Computed values

At the rev-vdW-DF2 level, Ti2NbRu6Al3 (P-3m1) shows a density of electronic states g(E) within roughly 0.4 eV on either side of the Fermi level of 0.702 states/eV per atom.
According to SG4, the (11-20) surface of NiAgCu4Al2 (R3m) (4.1 Å film) (remark: doubtful: it includes the strain energy of another functional's geometry) has a surface energy σ of 1.57 J/m².
At the r2SCAN+SOC level, the (100) surface of Si4CGe3 (I-42m) (10.5 Å film) (remark: doubtful: it includes the strain energy of another functional's geometry) shows a surface energy σ of 1.53 J/m².
According to OFR2, Y2ScNiCu2Al3 (Amm2) has a density of electronic states g(E) within roughly 0.4 eV on either side of the Fermi level of 0.710 states/eV per atom.
According to HSE06 hybrid DFT, the Nb4ZnSnC2 (11-20) surface (P-6m2) (4.8 Å film) (remark: doubtful: it includes the strain energy of another functional's geometry) has a surface energy σ of 2.27 J/m².
According to r2SCAN+D3(BJ), a sheet of Hf4SnS10 (C2/m) (2 layers) has an effective mass of electrons of 0.44 m₀.
According to DFT (PBEsol), the RhPt4Al5 (101) surface (P4/m) (8.5 Å film) has a surface energy σ of 1.74 J/m².
At the WC level, Mg replacing Ti in rhombohedral BTO (1 in 7) (remark: doubtful: it includes the strain energy of another functional's geometry) shows an energy of substitution of 5.56 eV.
According to r2SCAN+SOC, the TaMo10 (100) surface (C2/m) (5.6 Å film) has a surface energy σ of 3.53 J/m².
At the HSE06 hybrid DFT level, the Ca3Sn (10-11) surface (P6_3/mmc) (8.2 Å film) (remark: doubtful: it includes the strain energy of another functional's geometry) shows a surface energy σ of 0.81 J/m².
According to HSE06+D3(BJ), Ti3Sn6S6P2Se10 (Cm) (middle pair) has a density of electronic states g(E) within roughly 0.4 eV on either side of the Fermi level of 0.282 states/eV per atom.
According to DFT-LDA, InSnSb (P63mc) has a density of electronic states g(E) within roughly 0.4 eV on either side of the Fermi level of 0.409 states/eV per atom.
At the HSE06 hybrid DFT level, Pt replacing Ni in RuNiCu8Al2 (P3m1) (1 in 4) shows an energy of substitution of -0.69 eV.
According to DFT (PBEsol), the tysonite-type bismuth fluoride (0001) surface (7.2 Å film) has an ionization energy of 8.39 eV.
According to DFT (PBEsol), neutral antisite Li on the Ca sublattice in LiCa2NSe (P4/mmm) (40-atom cell) has an average outward displacement of the defect's nearest neighbors of -0.012 Å and a maximum host-atom displacement of 0.158 Å.
According to HISS, the NbIr8 (110) surface (I4/mmm) (17.4 Å film) has a density of electronic states g(E) within roughly 0.2 eV on either side of the Fermi level of 0.681 states/eV per atom.